DFT results

compound & symmetry & system & method & remark & result \\
\hline
rhombohedral HgZn$_{3}$MnZr & R3m, #160 & +2.4% uniaxial strain along [0001] & r²SCAN & doubtful & volume per atom 17.0 Å3/atom \\
O$_4$PdTc & P2$_1$/c & +3% biaxial strain in the (001) plane & PBEsol & doubtful: two programs disagree under PBEsol & energy difference ΔE with respect to the unstrained lattice 12.99 meV per atom \\
S$_5$Se$_2$TeZr$_4$ & Cm & - & rVV10 & - & volume per atom 25.3 Å3/atom \\
AlMn$_2$Pd$_3$ & P4mm & - & PBEsol & - & theoretical density 8.808 g/cm³; ⟨d$_{NN}$⟩ 2.584 angstrom; unit cell dimension a 3.197 angstrom; lattice constant c 8.414 angstrom; average Pd-site bond length (10 nearest neighbors) 2.701 angstrom \\
gamma titanium aluminide & - & - & LDA (VWN) & - & electronic DOS in a window of about ±0.2 eV centered on the Fermi energy 0.939 states/eV per atom; mean Fermi speed 3.587 10⁵ m/s \\
SnPb4S2Te3 & I4mm & -1.6% biaxial strain in the (001) plane & PBEsol & - & energy difference ΔE with respect to the unstrained lattice 6.875 meV per atom; average in-plane stress (tensile positive) -2.361 GPa \\
Fe2Pd3Ni3 & Pm & +1.5% biaxial strain in the (001) plane, other dimensions held & PBEsol & - & electronic DOS in a window of about ±0.2 eV centered on the Fermi energy 1.082 states/eV per atom; spin polarization near E$_F$ -66.59 %; largest atomic spin magnetic moment 2.799 μB; average in-plane stress (tensile positive) 6.518 GPa \\
C2N4O4S3 & C2/c & -1% biaxial strain in the (001) plane & rVV10 & - & theoretical direct band gap 1.517 eV \\
AgBaLiSe$_2$ & Cmme & - & r2SCAN+D3(BJ) & doubtful: it includes the strain energy of another functional's geometry & formation energy per atom -1.32 eV per atom \\
Cu$_3$Mg & Pm-3m & - & LDA & doubtful & mean Fermi speed 10.57 10⁵ m/s \\
Al$_2$As$_3$In$_2$P & Cmm2 & +3% biaxial strain in the (001) plane & MACE-MPA-0 (machine-learned potential) & - & volume per atom 26.1 Å3/atom \\
Ba$_2$IrPtSb$_2$ & P-6m2 & - & OFR2 & - & formation energy per atom -0.80 eV per atom \\